tetragonal ordered Al0.5Ga0.5Sb (P-4m2, #115); PBEsol; compression modulus 53 GPa
In2GaAlO6 (R-3); PBEsol; compression modulus 158 GPa
monoclinic BiSbSeTe2 (Pm, #6); PET-OMat-S+D3(BJ) (machine-learned potential); compression modulus 37 GPa
orthorhombic IrNiSi2 (Pmn21, #31); MACE-MPA-0 (machine-learned potential); compression modulus 191 GPa
monoclinic Fe2Co4Ni (C2/m, #12); PET-OMat-S (machine-learned potential); compression modulus 169 GPa
cubic ordered InSb0.75As0.25 (P-43m, #215); PBEsol; compression modulus 45 GPa
Hg2TeS (P-4m2); r2SCAN; compression modulus 48 GPa
monoclinic Ga2Sc3InN6 (Cm, #8); PET-OMAD-S (machine-learned potential); compression modulus 193 GPa
cubic strontium stannate; LDA; compression modulus 174 GPa
rhombohedral ordered Si0.5Ge0.1Sn0.4 (R3m, #160); GFN1-xTB (tight binding); compression modulus 67 GPa
cubic ordered Hf0.25Zr0.75N (Pm-3m, #221); PET-OMat-S (machine-learned potential); compression modulus 244 GPa
orthorhombic Ca2HfZrS6 (Pmc21, #26); MACE-MPA-0 (machine-learned potential); compression modulus 53 GPa
orthorhombic MgCd4SSe4 (Imm2, #44); PBEsol; compression modulus 53 GPa
tetragonal MgCd2ZnTe4 (I-4, #82); PBE+D3(BJ); compression modulus 39 GPa
AlZn3 (P63/mmc); SevenNet-0 (machine-learned potential); compression modulus 58 GPa
monoclinic In2GaAlSb4 (Cm, #8); PBE; compression modulus 41 GPa
rhombohedral Y2CoAgBi2 (R3m, #160); PBEsol; compression modulus 79 GPa
Hf4TiN5 (I4/mmm); PBEsol; compression modulus 282 GPa
InGa3Sb3As (Amm2); PET-OMat-S (machine-learned potential); compression modulus 44 GPa
GaTaO4 (Cmc21); SevenNet-0 (machine-learned potential); compression modulus 113 GPa
monoclinic ordered Ta0.4Nb0.6N (C2, #5); PET-OMat-S (machine-learned potential); compression modulus 330 GPa
orthorhombic BiNbTe4 (Pmn21, #31); PET-OMAD-S (machine-learned potential); compression modulus 30 GPa
monoclinic InGa2AlSb4 (Cm, #8); r2SCAN; compression modulus 52 GPa
trigonal WMoSe2S2 (P3m1, #156); MACE-MPA-0+D3(BJ) (machine-learned potential); compression modulus 58 GPa